Simulation summary

monoclinic Ba$_{3}$OS$_{2}$Se$_{2}$Si [Cm, no. 8] was studied in WC (remark: doubtful: it includes the strain energy of another functional's geometry), where its energy of mixing from Ba3SiS4O and Ba3SiSe4O in the R3m structure equals -4.447 meV/atom.